Simulation summary

When polar orthorhombic (Pca21) HfO2 with Al on 6.25% of the cation sites and compensating vacancies on 1.56% of the O sites ((001) film at -3% biaxial strain, one quasi-random Hf30Al2O63 cell, single domain, axis 1 the long one and 3 along the polarization as counted from fluorite) is calculated with PBEsol (remark: not checked against measurements), the d33,f (clamped film, out-of-plane) is 0.11 pm/V.
When the gas-phase proton-transfer reaction HfCl4 + N2H4 → Hf(NH2NH)Cl3 + HCl is calculated with ωB97M-V//ωB97X-D3(BJ) (remark: this method missed its lab check on transition metals' reaction enthalpies), the heat of reaction ΔH at 298 K is 17.1 kJ mol⁻¹, the Gibbs free energy of the products relative to the reactants at 100 °C and 1 bar is 19.8 kJ mol⁻¹, the Gibbs free energy of the products relative to the reactants at 200 °C and 1 bar is 20.2 kJ mol⁻¹, the Gibbs free energy of the products relative to the reactants at 300 °C and 1 bar is 20.4 kJ mol⁻¹ and the Gibbs free energy of the products relative to the reactants at 400 °C and 1 bar is 20.5 kJ mol⁻¹.
We ran harmonic transition-state theory on r2SCAN+rVV10//rev-vdW-DF2 on the elementary step CH2* → CH* + H* on the Si-terminated (210) surface of TiSi (cell with b < c < a) (remark: the same calculation in rev-vdW-DF2 missed its lab check on barriers) and found that its log10 of the forward rate constant in s⁻¹ at 200 °C is 3.4, its log10 of the forward rate constant in s⁻¹ at 300 °C is 5.1, its log10 of the forward rate constant in s⁻¹ at 400 °C is 6.4 and its log10 of the reverse rate constant in s⁻¹ at 300 °C, per site at unit coverages is 6.9.
When the surface reaction NH3_ads → NH2_ads + H_ads on Mo(110) with 1.1 × 10¹⁴ cm⁻² of preadsorbed C6H6 (1.75 nm² cell) is calculated with rev-vdW-DF2 (remark: this method missed its lab check on clean surfaces' barriers), the activation barrier relative to the adsorbed reactant is 0.77 eV and the reverse activation energy relative to the separately adsorbed products is 1.65 eV.